extra H atom at an interstitial site near the amorphous ZrO$_{2}$/amorphous Al$_{2}$O$_{3}$ interface (z = 2.2 Å into a-Al$_{2}$O$_{3}$ (z = 0 at interface 1), nearest bonded atoms 1 O at q = +1 and 1 Al at q = -1) was studied in r²SCAN (remark: one site in one model; a metastable level in HSE06; the H stays a proton, with its electrons on the stack's own atoms; the same calculation in HSE06 missed its lab check), where its transition level above valence band of amorphous ZrO2 (+1/0) equals 3.95 eV and its transition level above valence band of amorphous ZrO2 (0/-1) equals 2.72 eV.